Calculated properties

## ordered Ge$_{0.25}$Si$_{0.75}$ (space group P$\bar{4}$m2), Nb incorporated on the Si sublattice, an ordered alloy, on the 2g site with 2 Si + 2 Ge neighbours at a mean 2.38 Å
HSE06 results
remark: a charge may not be stable; unreliable, as a larger cell changes the relaxation energy greatly; this method missed its lab check on levels
lattice relaxation energy for electron capture by the +1 charge state: 0.27 eV
mean energy of the phonons coupled to electron capture by a center of charge +1: 14 meV